An O atom (in HO3; bonded to 2 O) of reacted O3 (turned into HO3 (with H from the slab, on Ge)) on Ge(100)-(2×1), with one H on each dimer atom (coverage 0.78 per nm²) was studied in PBEsol ΔSCF on r²SCAN+rVV10 geometries (remark: not checked against measurements; other products may be lower; less sure, as electrons probably drifted into a level that the hole pulls down), where its O 1s chemical shift relative to O with 2 O neighbors in gas-phase O₃ equals -8.53 eV.
The etch step (*Si)2(*SiBr)SiBr + F(g) → (*Si)2SiBrF + *SiBr• (F• breaking the Si-Si dimer bond) on silicon (100)-(2×1) with a single bromine on each dimer atom (1.18 nm² cell) was studied in rev-vdW-DF2//r²SCAN+rVV10 (remark: not checked against measurements; other bonds change too), where its ΔE from the separated reactants to the product equals -3.32 eV.
An N atom (bonded to 1 Si at 1.77 Å and 3 Ga at 1.93 to 2.00 Å; bonded to the added Si; 1.6 Å into the GaN from the interface at the Ga face (0001) of GaN) at a Ga dangling bond (backed by three N) with Si in place of the Ga (charge +1; spin moment 1 μB; 0.9 Å into the GaN from the interface at the Ga face (0001) of GaN) in a stack of SiO₂/GaN (polar faces) was studied in PBEsol ΔSCF on HSE06 geometries (remark: atoms' shifts narrowly missed their lab check; one small model of the interface; the mean of any spin-split line), where its XPS binding-energy shift of N 1s from the same atom's defect-free value equals 1.06 eV.
the aqueous cleavage of the Al-N bond of Al(OH)2(H2O)-NHAl(OH)2(H2O) (a cluster model of AlN) by HBr (3 further explicit waters, etchant at 1 mol/L, its parts already together, a path on which the metal first binds the new group) was studied in r²SCAN-D4/SMD//B3LYP-D4 (remark: this method missed its lab check; the metal has fewer neighbors than in many solids, so may react far more easily than its film; the metal may hold too few waters; ωB97M-V's barriers on metals are below measured ones; forms with a further bridge, which can be much lower, were left out), where its largest free energy barrier at 25 °C measured from the reactants or any preceding minimum equals 75.7 kJ mol⁻¹ and its log10 of the per-bond transition state theory rate in s⁻¹ at 25 °C with 1 M preformed etchant complex equals -0.5.
Within DFT (PBEsol), B diffusion along the Σ19 (116)[1-10] symmetric tilt grain boundary in bcc Mo (remark: the same calculation in r2SCAN missed its lab check; may depend on the cell's width) is found to have a diffusion activation energy along [331̄], including any defect formation of 3.21 eV, an activation energy in the easiest direction minus the bulk value of 0.15 eV and an effective boundary activation energy with segregation, Qgb + E_seg, minus the bulk activation energy (lowest-Q direction) of -3.25 eV.
A Hf atom (in C13H17HfO; bonded to O and 10 C, and to O of the surface) of reacted Hf(MeCp)2Me(OMe) (split into C13H17HfO (on O) and CH3 (on Ru)) on Ru(0001) with a quarter monolayer of atomic oxygen adsorbed at hcp hollows in a (2×2) arrangement (coverage 0.57 per nm²) was studied in r²SCAN ΔSCF on r²SCAN+rVV10 geometries (remark: its lab check passed, but had no case like this; its calibration, in a metal, may not carry over; other products may be lower; less sure for a transition metal in a compound), where its Hf 4f7/2 BE (vs. EF, one-point calibration to experiment) equals 16.11 eV.
Within dielectric-dependent r²SCAN hybrid on r²SCAN geometries, Te_P at the In core of the 30° Shockley partial dislocation in InP (indium(III) phosphide) (F4̄3m) (Burgers vector 1/6⟨112⟩, line along ⟨110⟩, glide plane (111), core structure: glide set, with its core atoms paired along the line, one defect per 16.7 Å of line) (remark: the same calculation in r2SCAN missed its lab check in Si; includes the potential of a charged line, which depends on the cell) is found to have a segregation energy to the dislocation for charge state +1, sign chosen so that positive means attraction of 0.39 eV.
Within harmonic transition-state theory on r²SCAN+rVV10//rev-vdW-DF2, the reaction SiH4* + Cl* → SiH3* + HCl* on Si-terminated MnP-type RhSi(011) (axes b < a < c) precovered with 8.8 Cl per nm² (1.58 nm² cell) (remark: the same calculation in rev-vdW-DF2 missed its lab check on clean surfaces' barriers; DFT didn't follow the whole path) is found to have a log10 of the forward rate constant in s⁻¹ at 200 °C, per site at unit coverages of 2.4, a log10 of the forward rate constant in s⁻¹ at 300 °C, per site at unit coverages of 3.8, a log10 of the forward rate constant in s⁻¹ at 400 °C, per site at unit coverages of 4.8 and a log10 of the reverse rate coefficient in s⁻¹ per surface site at 300 °C, for unit coverages of the reacting species of 0.7.
Within PBEsol ΔSCF on r²SCAN+rVV10 geometries, an F atom (bonded to 2 Zr of the surface) of the adsorbed product of the step WF5* → WF4* + F* (earlier: WF6 dissociates at its bond to F) on bare monoclinic ZrO2(-111) (coverage 0.75 per nm²) (remark: its lab check passed, but had no case like this; the product may have lower forms) is found to have a F 1s binding energy (referenced to the vacuum level of the adsorbate-free surface, calibrated to one measured line) of 690.04 eV.
Cu_Ag at the (111) CTB in Ag (elemental silver) (Fm3̄m) was studied in r²SCAN (VASP) (remark: not checked against measurements), where its E_seg at the site nearest the fault plane, negative for binding equals 0.002 eV.
Within hybrid DFT (HSE06), an Y–Y defect pair (Y_Hf–Y_Hf) in ferroelectric orthorhombic hafnium dioxide (charge -1, spin 1/2, about C1 symmetry, nucleus: Hf with 7 O at 2.05 to 2.21 Å, 2.15 Å from the atom with the most spin) (remark: this charge is never the stable one; the electron may be partly the host's own; the isotropic part lacks core polarization) is found to have an isotropic hyperfine coupling constant of ¹⁷⁷Hf of -20.8 MHz and a ¹⁷⁷Hf dipolar HFC A_dip (A∥ = A_iso + 2A_dip) of 0.68 MHz.
Within DD-r²SCAN, S on O's site next to interstitial H in α-quartz SiO2 (P3221) (net spin 1 μB at charge 0 and 0 μB at charge -1, in a metastable form at charge -1) (remark: one charge is never the lowest (negative U); such values missed their lab check) is found to have an Eem for electron capture at q = 0 (vertical, if radiative) of 1.13 eV, a vertical optical ionization energy, electron to the conduction band, initial charge state -1 of 6.68 eV, a classical (Franck-Condon) emission energy for radiative hole capture at charge -1 of 3.90 eV and a vertical excitation energy from the VBM to the defect level, initial charge state 0 of 9.45 eV.
the reaction Pt(CH3)2(cod)* → Pt(CH2)(CH3)(cod)* + H* on Pt(111) (cod: 1,5-cyclooctadiene) was studied in r²SCAN+rVV10//rev-vdW-DF2 (remark: this method puts whole depositions too far uphill; an adsorbate's ring lies on the surface, and has nearly left its metal), where its ΔEr (each adsorbed species calculated separately) equals -0.36 eV.
Within r²SCAN+rVV10, a substrate-free ZrO₂ film 6 cation layers thick, cut parallel to the (1̄11) plane of the monoclinic P21/c crystal (2×1 cell, bare, doped with 2 La for Zr and 1 O vacancy per 89 Å² cell, dopants in the outermost cation layer) (remark: not checked against measurements) is found to have an effective coordination number averaged over La sites of 5.45, an average bond length d_avg at the La site of 2.376 Å, an average Bader charge on the lanthanum atoms of 2.15 e, a nearest-neighbor La–La distance of 3.87 Å, a shortest La–V_O distance of 2.07 Å and an avg. bond-vector change (far from dopants) of 0.00 Å.
Within r²SCAN on r²SCAN+rVV10 geometries, a surface Rh atom (bonded to H and 9 Rh, and to C of the adsorbate; 0.1 Å above the adsorbate-free surface's top heavy atom; one of 2 alike) beside the adsorbed product of the step Me* → CH2* + H* (earlier: Me is adsorbed alone) on clean Rh(111) surface (coverage 1.01 per nm²) (remark: the product may have lower forms) is found to have an initial-state Bader charge of Rh (no core hole) of 0.10 e, a Bader charge on core-ionised Rh, counting the hole's positive charge of -0.03 e and an initial-state Rh 3d5/2 CLS range over like atoms (max − min) of 0.08 eV.
Within r²SCAN ΔSCF on r²SCAN+rVV10 geometries, a surface Zn atom (bonded to 3 O, and to O of the adsorbate; 1.4 Å below the adsorbate-free surface's top heavy atom; one of 2 alike) beside the adsorbed product of the step OH* + HCOOH → O2CH* + H2O on hydroxylated wurtzite ZnO(0001) (5.6 bridging OH/nm²) (coverage 0.92 per nm²) (remark: the slab has an unscreened polarization field; the product may have lower forms) is found to have a screening component of the substrate-referenced zinc 2p3/2 binding-energy shift of 0.18 eV.
Within DFT (r2SCAN), a vacant Pd site at the Si-terminated (011) facet of PdSi (structure type MnP) (ideal cut, lowest-energy termination) (remark: not checked against measurements; its lowest form is Si vacancy plus Si on Pd's site; this ideal face wouldn't be stable in equilibrium) is found to have an E_f,eff (300 °C, stoichiometric bulk reference) of 0.24 eV.
Within rev-vdW-DF2, an ordered monolayer of the thiol C12H26S (R-SH → RS* + ½ H2, R = dodecyl) on β-Mo₂N, clean (001) surface (3.69 molecules per nm², 2 per cell) (remark: not checked against measurements; r2SCAN+rVV10's magnetism here may be an artefact) is found to have a work function of the bare surface of 4.14 eV.
Within DFT (r2SCAN), Au replacing In in bixbyite indium sesquioxide (on the In site with 6 O neighbours at a mean 2.18 Å, net spin 0 μB at charge +2 and 1 μB at charge +1) (remark: one charge is never the lowest (negative U); the host also self-traps holes; from an extrapolated curve; such barriers missed their lab check, and real ones can be far lower) is found to have an activation barrier for capture of a hole at charge +1, Marcus model of 0.01 eV.
A Ga atom (bonded to 4 O at 1.82 to 1.92 Å) in amorphous In-Ga-Zn oxide (In:Ga:Zn = 2:1:3) (defect-free, quenched sample 7) was studied in LAK on r²SCAN geometries (remark: such values missed their lab check; a learned potential made the glass), where its ⁷¹Ga quadrupole coupling constant (C_Q) equals 21.1 MHz.
Within PBE0-D3(BJ)/SMD//B3LYP-D4, the aqueous Si(SiH₃)₃–Br + H2O reaction (Si–Br cleavage, cluster model of Si following a halogen etch) (6 further explicit waters, in pure water, associative path) (remark: this method missed its lab check; the change with temperature is unreliable; rough, as its top isn't a saddle) is found to have a log10 of the Eyring rate constant per bond (s⁻¹) in pure water at 80 °C of 7.5 and a log10 of the Eyring rate constant per bond (s⁻¹) in pure water at 160 °C of 7.0.
Within r²SCAN+rVV10, the planar-constrained layered hexagonal phase of AlN with 4.17% of the cations replaced by Si and 4.17% of the anions by C (stress-free, one quasi-random Al46Si2C2N46 cell) is found to have a mean Bader charge on Al atoms of 2.53 e, a mean Bader charge on Si atoms of 3.09 e, a mean Bader charge on N atoms of -2.52 e and a mean Bader charge on C atoms of -3.13 e.
Within optB88-vdW//rev-vdW-DF2, Al(CH₃CH(CH₂)CH₃)2Cl* on RuAl(110) with mixed Al/Ru termination (remark: the same calculation in rev-vdW-DF2 missed its lab check on binding energies) is found to have a harmonic Gibbs free energy of adsorption at 10 Pa and 200 °C of -1.10 eV, a harmonic Gibbs free energy of adsorption at 10 Pa and 300 °C of -0.78 eV and a harmonic Gibbs free energy of adsorption at 10 Pa and 400 °C of -0.46 eV.
Y/W co-substituted Pca2₁ ZrO₂ (Y on 6.25% of cation sites, W on 3.12% of cation sites) (stress-free, one quasi-random Zr29Y2WO64 cell, uniform polarization reversal through the tetragonal structure) was studied in DFT (PBEsol) (remark: not checked against measurements), where its E_reversed − E_initial (dopants fixed in place) equals -5.2 meV per formula unit and its Ps = ΔP/2 along the c axis equals 53.2 μC/cm2.